Computed values

| Compound | Symmetry | Method | Modulus of rigidity (G) [GPa] | Modulus of elasticity [GPa] | expt. |
|---|---|---|---|---|---|
| Ba2InSbTe5 | Pnma | r2SCAN | 15 | 40 | - |
| Mo6Fe3NiN2 | P21, monoclinic | r2SCAN | 103 | 274 | - |
| W3GaAl3Ge2 | C2, monoclinic | r2SCAN | 114 | 284 | - |
| NiZr2N2 | I4/mmm, tetragonal | r2SCAN | 139 | 349 | - |
| Ta3Cu2N | P4132, cubic | r2SCAN | 118 | 303 | - |
| Zr3Au | Pm-3m, cubic | r2SCAN | 13 | 36 | - |
| BaGe3 | P63/mmc | r2SCAN | 19 | 48 | - |
| Ba2GeTe2S2 | P21/m, monoclinic | r2SCAN+rVV10 | 16 | 42 | - |
| BaTeS3 | Pnma, orthorhombic | r2SCAN+rVV10 | 17 | 44 | - |
| LiY3Ga2 | P4/mmm, tetragonal | r2SCAN | 29 | 73 | - |
| Cu2O(SO4) | C2/m, monoclinic | r2SCAN+U | 23 | 62 | - |
| MgAl2S4 | P-3m1, trigonal | r2SCAN+rVV10 | 24 | 62 | - |
| Gd3Pd2 | Pbam, orthorhombic | r2SCAN | 18 | 51 | - |
| PdSc7Hf16N16 | Fmmm, orthorhombic | PBEsol | 94 | 240 | - |
| Ti2Ni3Si | P63/mmc, hexagonal | r2SCAN | 108 | 273 | - |
| La7Ga16OsO36 | Cm, monoclinic | r2SCAN | 52 | 138 | - |
| CrNi2B4 | Immm, orthorhombic | r2SCAN | 153 | 383 | - |
| Mg6SnO8 | Fm-3m, cubic | r2SCAN | 101 | 244 | - |
| Sr3Ti2O6 | I4/mmm, tetragonal | r2SCAN+rVV10 | 76 | 192 | - |
| Sc2SbS | R-3m | r2SCAN | 53 | 131 | - |
| B1 CsI | - | r2SCAN+rVV10 | 5 | 12 | CsI (Pm-3m): shear modulus 7.2 GPa, Young's modulus 18 GPa |
| ZrGa3 | I4/mmm, tetragonal | r2SCAN | 83 | 198 | - |
| In6S7 | P21/m, monoclinic | r2SCAN | 22 | 57 | - |
| Ti10CoSnSb4 | I422, tetragonal | r2SCAN | 68 | 173 | - |